## Xe–Ta pair (neutral atoms, isolated), for the lowest state found, signed by the polarity of the tantalum end
scalar-relativistic r2SCAN results
dipole moment (2.6 Å apart): -1.72 D
dipole moment (2.8 Å apart): -1.73 D
dipole moment (3 Å apart): -2.48 D
dipole moment (3.25 Å apart): -1.95 D
dipole moment (3.5 Å apart): -1.42 D